interstitial C near the nitrided SiO2/4H-SiC(11-20) interface, 0.9 Å into the 4H-SiC from interface 2, bonded to 1 O at charge +2, bonded to 1 N + 3 Si at charge -2 by HISS (remark: one site in one model; includes a wider rearrangement of the stack; the same calculation in HSE06 missed its lab check) => transition level above valence band of 4H-SiC (-1/-2) 3.64 eV